## amorphous phase of InGaZnO4 (270 K/ps quench), O atom (of a hydroxyl; neighbours Zn at 2.05 Å (which has 4 O), Ga at 2.06 Å (5 O), In at 2.59 Å (6 O); H at 0.976 Å; 0.98 Å from the defect) at interstitial H (charge +1; as a hydroxyl; nearest metals Ga at 2.4 Å, Zn at 2.5 Å, Zn at 2.6 Å, In at 2.9 Å and Zn at 2.9 Å), 1 eV broadening, energy scale calibrated to ZnO's measured peak
r2SCAN with half a core hole results
remark: not checked against measurements; a learned potential made the glass; includes a lasting rearrangement of the glass
X-ray absorption cross-section σ at O K-edge peak 1 of 3: 0.94 Mb
absolute height of the 2nd of 3 peaks in the oxygen K-edge absorption spectrum: 1.26 Mb
O K-edge absorption cross section at the 3rd of 3 peaks: 0.71 Mb